With DD-PBE0 on HSE06 geometries, we obtain for rhodium incorporated on the gallium sublattice in wurtzite GaN (space group P63mc, hexagonal) (charge 0, spin 1, about C3v symmetry, nucleus: Ga with 4 N at 1.92 to 1.95 Å, 3.22 Å from the atom with the most spin, mean of 6 alike) (remark: the isotropic part lacks core polarization) an isotropic ⁶⁹Ga hyperfine coupling a of 5.10 MHz and an axial ⁶⁹Ga hyperfine coupling b (A∥ = a + 2b) of -1.17 MHz.
With r²SCAN on HSE06 geometries, we obtain for a vacancy of P next to interstitial H in zinc-blende GaP (space group F-43m) (charge -1, spin 1/2, about Cs symmetry, nucleus: Ga with 1 H at 1.59 Å and 3 P at 2.35 to 2.38 Å, 3.75 Å from the atom with the most spin) (remark: the isotropic part lacks core polarization; in a test radical the isotropic part was over 25% off the all-electron value) an isotropic ⁶⁹Ga hyperfine coupling a of 300 MHz and an axial ⁶⁹Ga hyperfine coupling b (A∥ = a + 2b) of 14.4 MHz.